First-principles data

Calculations on Cu2AlGaO4 (copper aluminum gallium oxide) (P-3m1, No. 164) (superlattice period 1 + 1) with DFT (PBEsol) yield an average ε_∞ of 5.884 and a long-wavelength refractive index n_∞ averaged over polarisation directions of 2.426.